Simulation summary

α-cristobalite SiO2(101) with 4.9 NH2 per nm², etch step (*O)2Si(OH)2 + H2O(g) + H2O(g) → (*O)Si(OH)3 + *OH + H2O(g) (H2O breaking the Si-O back bond, with a second H2O as the proton's relay; once the site has reacted with 1 H2O), 1.63 nm² cell / rev-vdW-DF2//r²SCAN+rVV10 (remark: r2SCAN+rVV10 missed its lab check on barriers; a better way to the gas may need less; a higher saddle may lie on the way; a lower path may exist; the surface is metastable, as it has a lower form) / overall activation energy (maximum energy rise from any state to any later state, desorption included): 1.22 eV
RhSi (rhodium monosilicide) (Pnma, no. 62), Ir substitutional on Rh, rich limits from the elemental reference phases or the onset of spontaneous vacancy formation, neglecting secondary compound phases / r²SCAN (remark: not checked against measurements) / dissolution energy of Ir from bulk Ir (Rh-rich): 0.16 eV / dissolution energy of Ir from bulk Ir (Si-rich): -1.53 eV
β-Si3N4(0001) with 6.0 OH and 6.0 NH per nm², after adsorbing 0.7 HF per nm², removal of one surface atom as NH3(g), 1.50 nm² cell / r²SCAN+rVV10 (remark: not checked against measurements; an upper bound; the starting surface has a lower form) / lowest-energy removal cost among the sites examined, any ligands taken off the surface: 4.93 eV
aqueous cleavage of the B-O bond of BF2-OSi(OH)3 (a cluster model of borosilicate glass) by HO2⁻ (keeping its O-O bond), microsolvated by 3 extra waters, 1 mol/L etchant, associative route / r²SCAN-D4/SMD//B3LYP-D4 (remark: this method missed its lab check; in ωB97M-V/SMD it lies below a neighboring minimum, so is no barrier from that side) / G_rel of the 2nd TS (H transfer, 25 °C, reference: reactants at infinite separation): -59.0 kJ/mol
surface reaction CH2C(O)CHC(CH2)O(ads) + O(ads) → CH2C(O)CHC(CH)O(ads) + OH(ads) on Ir(100) / harmonic transition-state theory on RPBE//rev-vdW-DF2 / log10 of the forward rate constant in site⁻¹ s⁻¹ at 200 °C and unit coverages: 1.4 / log10 of the forward rate constant in site⁻¹ s⁻¹ at 300 °C and unit coverages: 3.4 / log10 of the forward rate constant in site⁻¹ s⁻¹ at 400 °C and unit coverages: 4.9 / log10 k_b (s⁻¹ per site, unit coverages) at 300 °C: 2.0
the reaction Al(N(CH3)2)3* → Al(N(CH3)2)2* + N(CH3)2* on Al-terminated RuAl(100) precovered with 1.9 acac per nm², 1.61 nm² cell, acac: acetylacetonate / RPBE//rev-vdW-DF2 (remark: the barrier may be far too high, as the path may not begin at the reactant's lowest pose; the layer rearranges into a higher form than its reference, and a lower one may exist) / transition-state energy referenced to the vapour-phase reactant: 1.01 eV / TS energy shift, covered minus clean surface, gas-referenced: 1.52 eV
low-density non-crystalline InGaZnO4 (mass density 4.75 g/cm³), In atom (neighbours O at 2.07, 2.14 and 2.14 Å; nearest metal In at 3.11 Å; 2.99 Å from the defect) with the most spin in its sphere at an O vacancy holding one H (charge 0; as H on metal; the missing O was bonded to 2 In and 1 Ga; nearest metals Ga at 1.8 Å, In at 2.3 Å, Zn at 2.9 Å, In at 3.0 Å and Ga at 3.1 Å) / r²SCAN (remark: not checked against measurements; a learned potential made the glass; this method's Ga and In couplings were 30 to 70% too small in two measured radicals; the isotropic part lacks core polarization; this form is never the stable one in HSE06) / a_iso(¹¹⁵In): 7301 MHz / ¹¹⁵In hyperfine interaction along the principal axis of weakest coupling: 7212 MHz / principal ¹¹⁵In hyperfine coupling constant of intermediate magnitude: 7218 MHz / principal value of A(¹¹⁵In) with the largest magnitude: 7474 MHz
(110) face of bare niobium, ordered monolayer of the thiol C8H18S (R-SH → RS* + ½ H2, R = octyl) / optB88-vdW on rev-vdW-DF2 geometries (remark: this kind of calculation missed its lab check) / most favourable monolayer density in terms of energy per molecule (of 3.72, 4.34 and 5.21): 4.34 molecules/nm²